formula & space group & theory & result \\
\hline
MnPd3As2 & P-1, #2 & r2SCAN & avg. Bader charge (Mn) 0.81 e; avg. Bader charge (Pd) -0.15 e; avg. Bader charge (As) -0.18 e \\
TlFeC3O4N & P213 & r2SCAN & avg. Bader charge (Tl) 0.77 e; avg. Bader charge (Fe) 0.82 e; avg. Bader charge (C) 0.89 e; avg. Bader charge (O) -1.04 e; avg. Bader charge (N) -0.12 e \\